Computed values

DD-PBE0 on HSE06 geometries predicts that a N_C-F_C pair in 4H-SiC (space group P6_3mc) (4H polytype, charge -1, spin 1/2, on the hexagonal site of C and the quasi-cubic site of C, about C1 symmetry, nucleus: Si with 3 C at 1.89 to 1.94 Å, 2.97 Å from the atom with the most spin) has a N↑ − N↓ in the atom's Voronoi cell of 0.164 electrons.